formula, space group, case, theory, remark, result
Ta2Si, I4/mcm, "Cd substituting for Si, 1 in 8", BLYP, -, density of states N(E) averaged over approximately EF ± 0.4 eV 0.625 states/eV per atom
Ta3W12Mo, C2/m, "Zr-on-W substitution (ZrW) (site 5 of 6), on 1 of 36 sublattice sites", PBEsol, -, density of states N(E) averaged over approximately EF ± 0.4 eV 0.433 states/eV per atom
ZrPd6Zn, P4/mmm, "neutral Pd vacancy (VPd) (site 2 of 2), supercell size: 32 atoms", optB88-vdW, -, density of states N(E) averaged over approximately EF ± 0.4 eV 0.570 states/eV per atom
YZrZn2, Fm-3m, -, HSE06, -, density of states N(E) averaged over approximately EF ± 0.4 eV 0.686 states/eV per atom
Ge6Si5C, Pmm2, -, r²SCAN+SOC, -, density of states N(E) averaged over approximately EF ± 0.4 eV 0.063 states/eV per atom
PdPt3Ge2, Pmc21, -, r²SCAN+SOC, -, density of states N(E) averaged over approximately EF ± 0.4 eV 0.202 states/eV per atom
IrO2, P42/mnm, -, r²SCAN, -, density of states N(E) averaged over approximately EF ± 0.4 eV 0.463 states/eV per atom
Pd2SbTe3, P-3, "Bi-on-Sb substitution (BiSb), on 1 of 6 sublattice sites", HSE12, -, density of states N(E) averaged over approximately EF ± 0.4 eV 0.346 states/eV per atom
Sc3PdCu8, P3m1, "neutral Sc vacancy (next to 12 Cu, 1 Pd and 3 Sc), 36-atom cell", r²SCAN, -, density of states N(E) averaged over approximately EF ± 0.4 eV 0.574 states/eV per atom
TaNb2W3, P2/m, -, r²SCAN, -, density of states N(E) averaged over approximately EF ± 0.4 eV 0.733 states/eV per atom
Y2FeIr4P3, P-4m2, -, r²SCAN, -, density of states N(E) averaged over approximately EF ± 0.4 eV 0.282 states/eV per atom; spin polarization near EF -0.28 %; largest atomic spin magnetic moment 2.769 μB
Pd3AuBi2Sb6, R-3, -, HSE06, -, density of states N(E) averaged over approximately EF ± 0.4 eV 0.325 states/eV per atom
TiMo3Ga2C2, P3m1, -, HISS, -, density of states N(E) averaged over approximately EF ± 0.4 eV 0.318 states/eV per atom
Co3NiSi8, C2/m, -, r²SCAN, -, density of states N(E) averaged over approximately EF ± 0.4 eV 0.255 states/eV per atom
ordered In3Se1.5S2.5, R3m, "P-on-S substitution (PS) (site 1 of 3), on 1 of 10 sublattice sites", HISS, -, density of states N(E) averaged over approximately EF ± 0.4 eV 0.123 states/eV per atom
Ta2AlRh5, P4/mmm, far configuration, HSE06, -, density of states N(E) averaged over approximately EF ± 0.4 eV 0.235 states/eV per atom
anti-NiAs-type NbN, -, -, optB88-vdW, -, density of states N(E) averaged over approximately EF ± 0.4 eV 0.214 states/eV per atom
Ni3AuSn6, C2/m, -, WC, -, density of states N(E) averaged over approximately EF ± 0.4 eV 0.386 states/eV per atom
FeCo2NiSe6, R3, "Pt substituting for Co (site 2 of 2), 1 in 6", PBEsol, -, density of states N(E) averaged over approximately EF ± 0.4 eV 0.687 states/eV per atom
Ca2CuO3, Immm, "Mg-on-Cu substitution (MgCu), on 1 of 5 sublattice sites", r²SCAN, -, density of states N(E) averaged over approximately EF ± 0.4 eV 0.124 states/eV per atom
PdHF6, C2/m, -, r²SCAN+D3(BJ), -, density of states N(E) averaged over approximately EF ± 0.4 eV 0.650 states/eV per atom
WOF3, -, "Ta-on-W substitution (TaW) in a sheet, on 1 of 4 sublattice sites", HSE06, -, density of states N(E) averaged over approximately EF ± 0.4 eV 0.284 states/eV per atom
TaNbRu5Co, P4/mmm, -, HISS, -, density of states N(E) averaged over approximately EF ± 0.4 eV 0.773 states/eV per atom
Cu7Al, Fm-3m, "neutral H at an interstitial site (H_i), supercell size: 32 atoms", PBEsol, -, density of states N(E) averaged over approximately EF ± 0.4 eV 0.288 states/eV per atom
Ta2Mo3, I4/mmm, "neutral Mo-on-Ta antisite, 25-atom cell", HSE06, -, density of states N(E) averaged over approximately EF ± 0.4 eV 0.421 states/eV per atom
NiSi2, I4/mmm, "Al substituting for Ni, under -0.75% of biaxial strain in the (001) plane, 1 in 8", LDA, -, density of states N(E) averaged over approximately EF ± 0.4 eV 0.302 states/eV per atom
ZrWMo2S8, P-6m2, "Se-on-S substitution (SeS) (site 1 of 4), on 1 of 24 sublattice sites", GFN1-xTB (tight binding), "doubtful: the cells may differ in a second way, such as a distortion that only some of them made, so their differences needn't come from the stated change", density of states N(E) averaged over approximately EF ± 0.4 eV 0.146 states/eV per atom
Y6PtIn2, P-62m, "Al-on-In substitution (AlIn), on 1 of 6 sublattice sites", r²SCAN+SOC, -, density of states N(E) averaged over approximately EF ± 0.4 eV 1.221 states/eV per atom
UFeSi, Pnma, -, LDA, -, density of states N(E) averaged over approximately EF ± 0.4 eV 1.573 states/eV per atom
HgGeSe, P3m1, -, rVV10, -, density of states N(E) averaged over approximately EF ± 0.4 eV 0.210 states/eV per atom
Sr4Zn, Pm-3m, -, r²SCAN+SOC, -, density of states N(E) averaged over approximately EF ± 0.4 eV 1.258 states/eV per atom
Sr3Ta2O7, I4/mmm, -, r²SCAN, -, density of states N(E) averaged over approximately EF ± 0.4 eV 0.219 states/eV per atom